Within r²SCAN+rVV10, the reaction Si2H5* + H* → SiH2* + SiH4(g) (elimination from an adsorbed fragment; the group's SiH3 leaves with the other site's H) at two neighbouring atoms of a step's edge (Si-Si2H5 and Si-H) on otherwise H-passivated Si(001)-2×1 surface with non-rebonded SB steps (4.73 nm² surface cell) is found to have a zero-point correction to the activation barrier of -0.05 eV and a ZPE correction to the reaction energy, with separated products as the final state of -0.05 eV.